DFT results

r²SCAN with a full core hole run on amorphous InGaZnO4 (cooled at 270 K/ps), O atom (of a hydroxyl; neighbours Zn at 2.09 Å (which has 4 O), In at 2.28 Å (6 O), In at 2.52 Å (6 O); H at 0.977 Å; 0.98 Å from the defect) at interstitial H (charge +1; as a hydroxyl; nearest metals Zn at 2.4 Å, Zn at 2.6 Å, In at 2.7 Å, Ga at 3.0 Å and In at 3.0 Å), 1 eV broadening, energy scale calibrated to ZnO's measured peak (remark: not checked against measurements; a learned potential made the glass; includes a lasting rearrangement of the glass) finished: peak cross-section of the O K-edge absorption (1st of 3 peaks) = 1.01 Mb, peak cross-section of the O K-edge absorption (2nd of 3 peaks) = 1.15 Mb, peak cross-section of the O K-edge absorption (3rd of 3 peaks) = 0.40 Mb